[r2SCAN meta-GGA] Ba2Nb7O10 (I4/mmm), (001) surface: surface energy = 0.62 J/m²
[r2SCAN meta-GGA] Be11RhSe12 (C2), (101) surface (remark: perhaps lowered by a distortion): surface energy = 0.33 J/m²
[r2SCAN meta-GGA] Zn10InGa3O16 (#10), (1 1 0) surface: surface energy = 1.09 J/m²
[r2SCAN meta-GGA] Sr2MnAlO5 (#46), (2 1 1) surface (remark: may be polar): surface energy = 1.34 J/m²
[r2SCAN meta-GGA] SrPd3Ti4O12 (Im-3), (110) surface: surface energy = 1.08 J/m²
[r²SCAN+rVV10] K3Al12O4N10 (#121), (0 0 1) surface: surface energy = 0.07 J/m²
[r2SCAN meta-GGA] Al2Ge2O7 (P-1), (010) surface: surface energy = 1.24 J/m²
[r2SCAN meta-GGA] La8Pd9Se12 (#122), (1 1 0) surface (remark: perhaps lowered by a distortion): surface energy = 0.76 J/m²
[r2SCAN meta-GGA] Ba4O(O2)3 (P4mm), (103) surface: surface energy = 0.59 J/m²
[r2SCAN meta-GGA] Tl2GeO3 (#2), (1 -1 1) surface: surface energy = 0.26 J/m²
[r2SCAN meta-GGA] bcc hafnium metal, (2 1 1) surface: surface energy = 1.48 J/m²
[r2SCAN meta-GGA] AgAuZn2 (#225), (1 0 0) surface: surface energy = 1.01 J/m²
[r2SCAN meta-GGA] niobyl phosphate (NbO(PO4)) (#14), (1 0 0) surface: surface energy = 0.65 J/m²
[r2SCAN meta-GGA] Ni3AuN (#221), (3 1 0) surface: surface energy = 1.81 J/m²
[r2SCAN meta-GGA] Sc5Pd4Pt5ZnSn4 (R3m), (11-20) surface: surface energy = 1.18 J/m²
[r²SCAN+rVV10] Zn4InAsSe4 (#160), (11-23) surface: surface energy = 0.62 J/m²
[r2SCAN meta-GGA] TaNi4IrCuTe2 (#12), (1 0 0) surface, spin polarization neglected: surface energy = 0.24 J/m²
[r2SCAN meta-GGA] Zn2Ge3O8 (Cc), (112) surface: surface energy = 1.21 J/m²
[r2SCAN meta-GGA] Pd3AgAu5 (#157), (11-22) surface: surface energy = 1.20 J/m²
[r2SCAN meta-GGA] Nb2MoO8 (#8), (1 0 0) surface (remark: may be polar): surface energy = 0.81 J/m²
[r²SCAN+rVV10] Cs2Cu3Au3S4 (Cm), (111) surface: surface energy = 0.29 J/m²
[r²SCAN+rVV10] BaScSi3 (#191), (21-31) surface: surface energy = 0.82 J/m²
[r2SCAN meta-GGA] Ag2MgCdI6 (#146), (10-14) surface: surface energy = 0.09 J/m²
[r2SCAN meta-GGA] MnFeAl2 (#139), (1 1 2) surface: surface energy = 1.64 J/m²
[r²SCAN+rVV10] TlScS2 (#166), (0001) surface (remark: may be polar): surface energy = 0.93 J/m²
[r2SCAN meta-GGA] Ag2BiCl2F3 (#2), (0 1 3) surface: surface energy = 0.19 J/m²
[r2SCAN meta-GGA] K15Sc7Ir8O30 (#12), (1 0 1) surface: surface energy = 0.77 J/m²
[r2SCAN meta-GGA] Mn5As4 (#215), (1 1 1) surface: surface energy = 0.99 J/m²
[r²SCAN+rVV10] PtAg2 (#12), (3 1 -2) surface: surface energy = 1.52 J/m²
[r2SCAN meta-GGA] BaPdPt2 (#8), (2 0 -1) surface: surface energy = 1.10 J/m²
[r2SCAN meta-GGA] Zr3N4 (Pnma), (101) surface: surface energy = 1.71 J/m²
[r²SCAN+rVV10] Ga5O6N (#12), (1 0 0) surface: surface energy = 1.19 J/m²